Calculated properties

With r²SCAN, we obtain for Co5FeHf2B2 (P4/mbm, #127) (elements: metals) an energy cost of the most favourable interchange of two atoms of different species of 0.98 eV. Calculations on the (100) surface of Zr3HfC4 (Pm-3m, #221) with r²SCAN (remark: on the HfZrC2 side of (100), N next to Hf, H to C) yield a dissociative chemisorption energy of NH3 with fragments on neighbouring sites at the r²SCAN level of -0.52 eV. With r²SCAN, we obtain for Pd21Ru3Y8 (Fm-3m, #225) (remark: the magnetic order is undecided) a net magnetization of 0.00 μ_B/atom. Calculations on GaAs3O9 (P2_1/c, #14) with HSE yield a computed Eg (direct) of 4.88 eV and a computed Eg (with SOC) of 4.76 eV. With r²SCAN, we obtain for the (100) surface of InPt (P2_13, #198) a WF of 4.41 eV. Calculations on perovskite YGaO3 (Pnma) with r²SCAN yield a mean surface energy of the equilibrium morphology of 1.48 J m⁻², a percentage area of the main crystallographic form in the equilibrium habit of 50 %, a flatness of the equilibrium crystal habit of 1.02, a crystal elongation from the Wulff construction of 1.05, an ECS sphericity of 0.94 and a formation energy of a 5-nanometer particle of -2.871 eV atom⁻¹. With r²SCAN, we obtain for the (21-30) surface of CrIn28Mg3N32 (P3m1, #156) (spin-unpolarized) a specific surface energy of 1.47 J m⁻². Calculations on Ti24Li11N36 (P2/m, #10) (compare: mixture) with BEEF-vdW yield an energy of formation ΔEf at the BEEF-vdW level of -1.304 eV atom⁻¹, a BEEF-vdW ensemble spread in E_form of 0.214 eV atom⁻¹, an uncertainty in the energy above the competing-phase mixture of 9 meV per atom and an ensemble probability of stability against decomposition into its competing phases of 0.00 %. Calculations on a neutral O vacancy in Ni2Ba3O6 (I4/mmm, #139) (in the oxygen-rich limit) with r²SCAN yield an E_f of 0.39 eV. With r²SCAN, we obtain for Ca3Mg3Te2O12 (Ia-3d) a bulk modulus of 110 GPa. Calculations on Cd14TiTe16 (P-421m) with r2SCAN+rVV10 yield a formation energy from the elements of -0.51 eV atom⁻¹. With r²SCAN, we obtain for KNaLaInPb4 (P4/mmm) a net magnetization of 0.00 μ_B/atom. Calculations on Zn2MgO3 (P6_3mc, #186) with r²SCAN yield an atomic volume of 11.8 Å3/atom. With r²SCAN, we obtain for the (101) surface of TaPt2 (Pnma) a WF of 4.69 eV. With r²SCAN, we obtain for AlFe3Te2 (P6_3/mmc, #194) a G-modulus of 16 GPa and a tensile modulus of 40 GPa. Calculations on TaRaO3 (Pm-3m, #221) with r2SCAN+rVV10 yield a net magnetization of 0.00 μ_B/atom. With r²SCAN, we obtain for Ni9Al6Si10 (Imm2) a formation energy from the elements of -0.50 eV atom⁻¹. With r²SCAN, we obtain for Nb4Sn7O24 (C2/m, #12) an atomic volume of 12.3 Å3/atom. Calculations on Bi2Ta5Hf2K (P4/nmm, #129) with a learned potential, on a structure that the potential relaxed and DFT didn't yield a mean atomic volume of the structure optimised with a machine-learned potential and not with DFT of 26.18 Å3/atom, an E_f (MLIP energy and geometry, not DFT-relaxed) of -0.085 eV atom⁻¹ and a ML-potential decomposition energy (negative if stable, structure relaxed by the potential and not by DFT) of 93 meV per atom. Calculations on Mn6SnO8 (Fm-3m) with HSE yield a computed Eg (direct) of 3.11 eV, a ρ of 5.42 g/cm3 and a signed distance to the hull of all other phases (positive above) of 51 meV per atom. With r²SCAN, we obtain for Ga2SiO3 (P4/n, #85) a ρ of 3.46 g/cm3, a signed distance to the hull of all other phases (positive above) of 160 meV per atom and an atomisation energy per atom of 5.08 eV atom⁻¹. Calculations on the (10-2) surface of Co16Si7BP8 (P1, #1) (spin-unpolarized) with r²SCAN yield a specific surface energy of 2.18 J m⁻². Calculations on the (221) surface of Al2GaZr (P4/mmm, #123) with GGA-PBEsol yield a specific surface energy of 1.31 J m⁻². With r²SCAN, we obtain for CoPrGe (P4/nmm, #129) a G-modulus of 43 GPa and a tensile modulus of 108 GPa. Calculations on Ag4SiO4 (P4_2/n, #86) with r²SCAN (remark: no self-trapped carrier was found) yield an electron self-trapping energy of 0.00 eV. With HSE, we obtain for Tb2O3 (C2/m) (remark: 4f levels left out) a computed Eg (direct) of 5.66 eV. In experiments on Tb2O3 (Ia-3), the band gap is 3.7 eV. With the study of doping limits (r2SCAN, against HSE06's band edges), we obtain for spinel In2ZnO4 a p-type doping limit above the VBM of 2.04 eV and an upper limit of the Fermi level under n-type doping, measured down from the CBM of -0.90 eV. With r2SCAN+rVV10, we obtain for the (121) surface of GdBi17Te17Se18S (P1) a specific surface energy of 0.33 J m⁻². With r²SCAN, we obtain for GaTa3C2 (P6_3/mmc, #194) a ρ of 13.44 g/cm3, a signed distance to the hull of all other phases (positive above) of -7 meV per atom, an atomisation energy per atom of 7.63 eV atom⁻¹ and a density of states at the Fermi energy of 0.08 per eV per atom. With GGA-PBEsol, we obtain for Hf3N4 (C2/m) a formation energy from the elements of -1.74 eV atom⁻¹. With r²SCAN, we obtain for the (10-1) surface of WSnKCs4O3F9 (Pm, #6) a specific surface energy of 0.23 J m⁻². With r2SCAN+rVV10, we obtain for Cu2Cd2Zn5GeS10 (C2) a bulk modulus of 78 GPa.